NaLiPu2S4 (space group #63) by r²SCAN => d_NN(Li–S) 2.37 Å, d_NN(Pu–S) 2.78 Å, d_NN(Na–S) 2.98 Å
K2ZnO2 (space group #72) by HSE06 => calculated min. direct gap 3.71 eV, calculated SOC-corrected band gap 3.71 eV
FrTlBr2 (space group #166) by r²SCAN + spin-orbit coupling => valence-band spin splitting 0.00 meV, k-linear spin-splitting coefficient of the valence band 0.00 eV Å, conduction band spin-splitting energy 0.00 meV, conduction-band spin-splitting coefficient α 0.00 eV Å
NiGe4 (space group #139) by r²SCAN => mean Bader effective charge Q_B of Ni -0.22 e, mean Bader effective charge Q_B of Ge 0.06 e
Sc4AuSiN (space group #63) by r²SCAN => cell volume per atom 18.3 Å3/atom
C8H9I3O2Te (space group #2) by r²SCAN+rVV10 => zz component of the Te electric-field-gradient tensor in its principal axis system -43.4 ×10²¹ V/m², quadrupole asymmetry parameter for tellurium 0.91
Mo2Cr (space group #63) by r²SCAN => second-order elastic constant C44 162 GPa, second-order elastic constant C55 97.6 GPa, second-order elastic constant C66 97.2 GPa
Ba2YbReO6 (space group #225) by r²SCAN => ω_p 1.54 eV, √⟨v_F²⟩ 1.59 ×10⁵ m/s, ρ_0λ product 38.4 ×10⁻¹⁶ Ω m²
RbSnSbTe3 (space group #11) by r²SCAN+rVV10 => m_h* (∥ b) 0.44 m₀, effective mass of holes in a direction inclined at 20° to [101] 0.59 m₀, effective mass of holes in a direction inclined at 6° to [10−1] 1.6 m₀
Sr2ZrVO6 (space group #62) by r²SCAN+U => electron occupation of the 4d subshell per zirconium atom 1.9, normalized first moment of the occupied Zr 4d projected density of states about the VBM -4.38 eV, electron occupation of the 3d subshell per vanadium atom 2.9, normalized first moment of the occupied V 3d projected density of states about the VBM -3.67 eV, electron occupation of the 2p subshell per oxygen atom 5.1, normalized first moment of the occupied O 2p projected density of states about the VBM -3.38 eV
BeGeP2 (space group #122) by r²SCAN shifted to the HSE06 gap => ordinary refractive index at 589 nm 3.34, refractive index n in the crystallographic c direction at λ = 589 nm 3.29
NaSbI4 (space group C2/m) by HSE06 => calculated min. direct gap 2.17 eV, calculated SOC-corrected band gap 1.74 eV, calculated min. direct gap (incl. SOC) 1.83 eV
CsMgPuSe3 (space group #63) by r²SCAN+rVV10 => conduction-band density-of-states effective mass 18 m₀, 300 K effective density of conduction-band states N_C 2e+21 cm^-3, separation between the lowest conduction band and the next one of the same spin 0.00 eV, hole DOS effective mass 27 m₀, N_V (300 K) 3.5e+21 cm^-3, ΔE to next VB (same spin) 0.00 eV
BaCaAuZn (space group #38) by r²SCAN => formation energy from the elements -0.49 eV per atom
Y3Ag4Si4 (space group #71) by r²SCAN => mean Bader effective charge Q_B of Y 1.75 e, mean Bader effective charge Q_B of Ag -0.72 e, mean Bader effective charge Q_B of Si -0.59 e
YRhPdSn (space group F-43m) by r²SCAN => formation energy from the elements -0.81 eV per atom